DFT results

formula & symmetry & case & theory & result \\
\hline
Ge5Si & P21 & Al substituting for Ge (site 2 of 5), 1 in 20 & GFN1-xTB (tight binding) & computed energy gap between occupied and unoccupied states 0.000 eV \\
BaWO4 & #15 & Pt_W, substituted fraction x = 1/4 & optB88-vdW & computed energy gap between occupied and unoccupied states 0.922 eV \\
cubic SrTiO3 & - & Gd_Ti, 12.5% Gd doping & hybrid DFT (HSE06) & computed energy gap between occupied and unoccupied states 0.000 eV; total spin magnetic moment of the cell 6 Bohr magnetons; largest atomic spin magnetic moment 6.692 Bohr magnetons \\
Mg3Sn2ZnO6 & #6 & neutral V_Sn (site 1 of 2), 24-site supercell & evGW@r2SCAN & computed energy gap between occupied and unoccupied states 2.204 eV \\
Sn3GeSi6 & #160 & In_Sn (site 2 of 3), substituted fraction x = 1/12 & hybrid DFT (HSE06) & computed energy gap between occupied and unoccupied states 0.000 eV \\
SnSi6 & #12 & - & DFT (LDA) & computed energy gap between occupied and unoccupied states 0.082 eV \\
CdZn4SeTe4 & #8 & Sb_Cd, substituted fraction x = 1/5 & hybrid DFT (HSE06) & computed energy gap between occupied and unoccupied states 0.961 eV; total spin magnetic moment of the cell 1 Bohr magnetons; largest atomic spin magnetic moment 0.341 Bohr magnetons \\
ScSeS & #12 & neutral Sc_Se, 36-site supercell & DFT (r2SCAN) & computed energy gap between occupied and unoccupied states 0.000 eV \\
Cs2RbInI4 & #10 & Te_I (next to 3 Cs, 1 In and 2 Rb), substituted fraction x = 1/16 & DSH & computed energy gap between occupied and unoccupied states 2.564 eV; total spin magnetic moment of the cell 1 Bohr magnetons; largest atomic spin magnetic moment 0.292 Bohr magnetons \\
Bi2Sb2S3 & #166 & neutral V_S (6-fold site), 28-site supercell & HSE06+D3(BJ) & computed energy gap between occupied and unoccupied states 0.044 eV \\
MgSe & #136 & P_Se, substituted fraction x = 1/16 & HISS & computed energy gap between occupied and unoccupied states 2.034 eV; total spin magnetic moment of the cell 1 Bohr magnetons; largest atomic spin magnetic moment 0.507 Bohr magnetons \\
ilmenite-type CuVO3 & R-3 & Bi substituting for V, 1 in 8 & hybrid DFT (HSE06) & computed energy gap between occupied and unoccupied states 0.237 eV; total spin magnetic moment of the cell 2 Bohr magnetons; largest atomic spin magnetic moment 0.598 Bohr magnetons \\